HISS run on hydrogen interstitial close to the amorphous La2O3/amorphous SiO2 interface, d = 3.1 Å from interface 1 into a-La2O3, first shell: 1 La / 1 O (charge +1), 3 La (charge -1) (remark: one site in one model; the same calculation in HSE06 missed its lab check) finished: +1/-1 CTL referenced to the VBM of amorphous La2O3 = 3.85 eV